At the PBEsol at r2SCAN's lattice level, an O self-interstitial complexed with Hf at the Si position in low quartz (silicon(IV) oxide) (charge 0, C1 symmetry, atom: the defect's O, with 1 O and 1 Hf as neighbours) shows a single-atom (Einstein) wavenumber (stiffest axis, with all other atoms held) of 609 cm-1. According to ωB97M-V//ωB97X-D3(BJ), the gas-phase dissociative ionization e⁻ + GeH(OMe)3 → GeH(OMe)2 + OCH3⁺ (rearranged) + 2 e⁻ (remark: not checked against measurements) has a thermochemical threshold energy at 0 K of 11.00 eV. According to HSE06 on r2SCAN geometries, a Ga atom (bonded to 4 O at 1.83 to 1.88 Å) in amorphous InGaZnO4 (cooled at 270 K/ps) (defect-free, quenched sample 2) (remark: such values missed their lab check; a learned potential made the glass) has a quadrupole coupling C_Q of ⁷¹Ga of -9.6 MHz. According to harmonic transition-state theory on r2SCAN+rVV10//rev-vdW-DF2, the reaction MoF4* → MoF3* + F* on Mo(321) (remark: the same calculation in rev-vdW-DF2 missed its lab check on barriers) has a log10 of the forward rate constant in s⁻¹ (200 °C) of 11.2, a log10 of the forward rate constant in s⁻¹ (300 °C) of 11.5, a log10 of the forward rate constant in s⁻¹ (400 °C) of 11.8 and a log10 of the backward rate constant in s⁻¹ (300 °C, per site at unit coverages) of 4.8.